First-principles data

formula & space group & case & functional & remark & result \\
\hline
Sr2LiCuP2 & Pmm2 & 1 + 1 superlattice & HSE06 & - & hole conductivity effective mass (directional harmonic mean) 0.365 m0; Hill-averaged shear modulus GH 38.86 GPa; VRH Young's modulus 94.29 GPa; Poisson's ratio (Voigt–Reuss–Hill average) 0.213; polycrystalline longitudinal sound velocity 5.204 km s⁻¹; shear sound speed (polycrystalline) 3.141 km s⁻¹ \\
rhombohedral In1 S3 Sc3 Se3 & R3 & 2/2 superlattice & PBEsol & - & electron effective mass m* 1.09 m0 \\
Ni4In3Sn3 & P2/c & 2 + 2 superlattice & HISS & - & atomic volume 17.5 A^3/atom \\
tetragonal La1 N2 V1 & P4/mmm & - & PET-OMat-S (machine-learned potential) & - & single-crystal elastic constant C44 90.65 GPa; highest zone-center phonon frequency of the computed cell 518.9 cm⁻¹; Poisson's ratio (Voigt–Reuss–Hill average) 0.242; polycrystalline longitudinal sound velocity 6.930 km s⁻¹; shear sound speed (polycrystalline) 4.040 km s⁻¹; Debye characteristic temperature from elastic data 557.3 K \\
Sc3PS2 & Immm & - & PBEsol & - & formation enthalpy -1.89 eV/atom \\
Ti2Pt & I4/mmm & - & LAK & - & average DOS within approximately ±0.4 eV of the Fermi level 0.593 states/eV per atom \\
oP10-CrB4 & - & - & RPA@r2SCAN & - & formation enthalpy -0.26 eV/atom \\
Co2NiPdSi4 & P1 & 2 + 2 superlattice & LAK & doubtful: it includes the strain energy of another functional's geometry & formation enthalpy -0.17 eV/atom \\
orthorhombic Bi1 Gd4 O4 Sb1 & Pmmn & 2/2 superlattice & r2SCAN & - & magnetization M 2.80 μ_B/atom \\
orthorhombic Hf2 Se1 Zr1 & Cmcm & - & PBEsol & - & average DOS within approximately ±0.4 eV of the Fermi level 0.617 states/eV per atom \\
Mg4La6GaSn & Cmmm & 2 + 2 superlattice & PBEsol & - & atomic volume 28.9 A^3/atom \\
tetragonal Pb1 Sn1 Te2 & P4/mmm & 3/3 superlattice & HSE06 & - & calculated band gap 0.53 eV \\